First-principles data

OFR2 gives TaNbN (P-3m1) a formation energy per atom of -1.0 eV/atom. DFT-HSE06 gives tetragonal InMg$_5$ (P4/mmm) a lowest optical phonon frequency at Γ (imaginary shown as negative) of 57.22 cm^-1. PET-OMat-S (machine-learned potential) gives Tl2In3P3S3 (Pm) an incompressibility of 31 GPa. PET-OMAD-S (machine-learned potential) gives tetragonal AlAs$_5$Ga$_4$ (I-4) (remark: without LO-TO splitting) a highest optical phonon frequency at Γ of 336 cm^-1. DFT-r2SCAN gives BaIn2TeSe3 (C2) a calculated energy gap of 2.1 eV. DFT-PBEsol predicts that tetragonal As$_2$Ga$_4$NSb (I-42m) (remark: without LO-TO splitting) has a highest optical phonon frequency at Γ of 522 cm^-1. PET-OMat-S (machine-learned potential) gives tetragonal CaNiSn (P4/nmm) (remark: without LO-TO splitting) a highest optical phonon frequency at Γ of 199 cm^-1. DFT-r2SCAN predicts that triclinic CsGeSe$_3$ (P-1) (remark: without LO-TO splitting) has a highest optical phonon frequency at Γ of 315 cm^-1. SCAN predicts that rhombohedral S$_8$TiZr$_3$ (R-3m) (remark: doubtful: it includes the strain energy of another functional's geometry) has a formation energy per atom of -1.8 eV/atom. r2SCAN+D3(BJ) predicts that hexagonal Ba$_3$Si$_5$ (P-62m) (on the lattice of Sr3Si5) has a density of states N(E) averaged over approximately E$_F$ ± 0.2 eV of 0.324 states/eV per atom. TM gives monoclinic Cs$_2$NaSe$_2$TaTe$_2$ (C2) an electron effective mass of 0.80 m_e. mBEEF gives orthorhombic Co$_2$RuSi$_2$ (Fmmm) a volume of 12 Å3/atom. PBEsol+SOC gives rhombohedral Lu$_3$MgO (R-3m) (on the lattice of MgGd3O) a calculated energy gap of 0.0 eV. rev-vdW-DF2 predicts that hexagonal B$_6$V$_2$W (P6/mmm) (remark: doubtful: it includes the strain energy of another functional's geometry) has a formation energy per atom of -0.5 eV/atom. DFT-PBEsol predicts that MgZrTiO5 (Cmc21) has a volume of 12 Å3/atom. PET-MAD-S 1.6 (machine-learned potential) predicts that CaZrTeO6 (P312) has a lowest optical phonon frequency at Γ (imaginary shown as negative) of 98.61 cm^-1, a mean κ$_{lat}$ (T = 300 K) of 6.828 W/mK, a 300 K lattice thermal conductivity (LTC) transverse to the c axis of 8.202 W/mK, a c-axis κ$_{lat}$ at room temperature of 4.081 W/mK and an orientation-averaged phonon thermal conductivity at room temperature for isotopically pure material of 6.948 W/mK. MACE-MPA-0 (machine-learned potential) predicts that TiPtAg (I4mm) has a lowest optical phonon frequency at Γ (imaginary shown as negative) of 117.6 cm^-1. DFT-r2SCAN gives monoclinic GaO$_4$Ta (C2/m) an average distance from Ta to its 6 nearest neighbors of 2.008 Å. optB88-vdW gives tetragonal NiRu$_2$Y$_3$ (P4/mmm) (+1% biaxial strain in the (110) plane) a calculated energy gap of 0.0 eV. HSE03 predicts that monoclinic AsNb$_4$P$_3$ (Cm) has a volume of 16 Å3/atom. MACE-MPA-0 (machine-learned potential) predicts that RhAuSn2 (P-3m1) has a volume of 21 Å3/atom. DFT (LDA) predicts that monoclinic Se$_4$WZr (P2/m) has a density of states N(E) averaged over approximately E$_F$ ± 0.2 eV of 0.512 states/eV per atom. r2SCAN+D3(BJ) gives rhombohedral BrHISc (R3m) a volume of 22 Å3/atom. WC gives LiMgHgAs (F-43m) a formation energy per atom of -0.6 eV/atom.